r2SCAN run on milotaite (PdSbSe), neutral Pd monovacancy, Pd-rich finished: formation energy before relaxation = 1.67 eV, change in net magnetisation = 0.0 Bohr magnetons
HSE06 run on cubic BAs [F-43m], vacancy of B next to interstitial H finished: pairing energy ((V_B-H_i)⁰ formed from V_B⁰ + H_i⁰, positive if bound) = 2.61 eV, pairing energy ((V_B-H_i)⁻¹ formed from V_B⁻¹ + H_i⁰, positive if bound) = 2.72 eV, pairing energy ((V_B-H_i)⁻² formed from V_B⁻¹ + H_i⁻¹, positive if bound) = 2.61 eV
r²SCAN with HSE06 band edges run on Ga2CuAgSe4 [I-4, tetragonal], Ga monovacancy, site 2d at 0 0.5 0.75, in the growth that favours it most (remark: further charges may be stable) finished: ΔEf(q = +1) with the Fermi energy at the VBM = 2.30 eV, ΔEf(q = -1) with the Fermi energy at the VBM = 2.31 eV, ΔEf(q = -2) with the Fermi energy at the VBM = 2.68 eV, ΔEf(q = -3) with the Fermi energy at the VBM = 3.92 eV
r2SCAN run on SnLa3O2 (110) [I4/mmm, tetragonal], outermost layer a half layer of La, subsurface LaSnO2 finished: shift of the outer La atoms toward the vacuum, relative to the slab midplane = -0.42 Å
HSE06 run on RbCON4H (010) [P-1, triclinic], outermost layer Rb, subsurface O, from the bulk band edges finished: ionization potential = 4.97 eV
r2SCAN run on beta-Zr2N2S (0001), outermost layer a half layer of S, subsurface Zr, from the bulk band edges finished: ionization potential = 6.33 eV
r2SCAN run on Ni5Pt [C2/m], (010) surface, ending in 2 Ni over NiPt finished: shift of the outer Ni atoms toward the vacuum, relative to the slab midplane = -0.15 Å
r2SCAN run on Cu3PSe4 (101) [I-42m, tetragonal], outermost layer a half layer of Cu, subsurface Se and Cu finished: specific surface energy = 0.36 J/m^2
r2SCAN run on PtDySb (311) [F-43m, cubic], outermost layer a half layer of Dy, subsurface Pt and, on the other side, outermost layer a half layer of Dy, subsurface Sb finished: mean surface excess energy per unit area = 1.43 J/m^2, energy of the lowest unoccupied surface state below the CBM = 0.38 eV, average isotropic surface stress (positive = tensile) = 0.3 N/m
r²SCAN+U run on WFeLaNaO6 [P21, monoclinic], neutral La monovacancy, La-rich finished: change in net magnetisation = 1 Bohr magnetons
r2SCAN run on Ga2Rh2La (001) [P4/nmm, tetragonal], outermost layer a half layer of La, subsurface Rh finished: work function = 2.62 eV
r²SCAN+rVV10 run on CdHgSe2 (30-1) [Cm, monoclinic], outermost layer CdHgSe2, subsurface CdHgSe2 finished: mean surface excess energy per unit area = 0.38 J/m^2, average isotropic surface stress (positive = tensile) = 0.3 N/m
HSE06 run on Sn2Cd2SbP3 (100) [C2, monoclinic], outermost layer a half layer of P, subsurface Cd, from the bulk band edges finished: ionization potential = 5.38 eV
r2SCAN run on Pd2TmSi2 (001) [I4/mmm, tetragonal], outermost layer Tm, subsurface Si and, on the other side, outermost layer Si, subsurface 2 Pd finished: mean surface excess energy per unit area = 1.81 J/m^2, average isotropic surface stress (positive = tensile) = 0.1 N/m
HSE06 run on Na2Se3 [Pnma], P on Se's site, site 4c at 0.38 0.25 0.2 finished: (+1/0) level relative to the valence band maximum = 0.09 eV, donor ionization energy (+1/0) = 1.31 eV, acceptor ionization energy (0/-1) = 1.27 eV, (0/-1) level's depth below the conduction band minimum = 0.12 eV
r2SCAN run on bixbyite In2O3, C-on-O substitution complexed with a W-on-In substitution (remark: C_O–W_In(+5) has rearranged away from the named sites; the host may rearrange around C_O–W_In(+5); C_O–W_In(+5) may not be converged; a level of C_O–W_In may be missing) finished: (+5/+3) level relative to the valence band maximum = 0.42 eV